Calculated properties

HSE06, with the vacuum from r2SCAN+rVV10 gives the (100) surface plane of germanium(II) oxide (GeO) (space group Pnma) (against: water) an ionisation potential at the HSE06 level of 5.17 eV and an EA (HSE06) of 3.25 eV.
HSE06, with the vacuum from r2SCAN+rVV10 gives the (010) surface plane of NeArAs$_{4}$O$_{6}$ (space group Cm) an ionisation potential at the HSE06 level of 6.81 eV and an EA (HSE06, most stable surface) of 1.32 eV.
HSE06, as a correction to r2SCAN+rVV10 gives the (110) surface plane of seligmannite (PbCuAsS$_{3}$) an ionisation potential at the HSE06 level of 5.66 eV and an EA (HSE06) of 3.96 eV.
HSE06, with the vacuum from r2SCAN+rVV10 predicts that the (010) surface of Hf2Br6Cl (space group C2/m) (against: TiO2) has an ionisation potential at the HSE06 level of 5.43 eV and an EA (HSE06) of 4.31 eV.
HSE06, with the vacuum from r2SCAN gives the (110) surface plane of UWO$_{6}$ (space group P4) an ionisation potential at the HSE06 level of 9.69 eV and an EA (HSE06) of 6.45 eV.
HSE06, with the vacuum from r2SCAN+rVV10 predicts that the (001) surface plane of gallium(II) chloride (GaCl$_{2}$) (space group Pnna) (against: Si) has an ionisation potential at the HSE06 level of 7.61 eV and an EA (HSE06) of 3.06 eV.
HSE06, with the vacuum from r2SCAN+rVV10 predicts that the (0001) surface plane of lucabindiite (KAs$_{4}$O$_{6}$Cl) has an ionisation potential at the HSE06 level of 7.05 eV and an EA (HSE06, most stable surface) of 2.43 eV.
HSE06, with the vacuum from r2SCAN+rVV10 gives the (001) surface plane of BeAl$_{2}$Te$_{4}$ (space group I$\bar{4}$2m) an ionisation potential at the HSE06 level of 5.57 eV and an EA (HSE06, most stable surface) of 3.34 eV.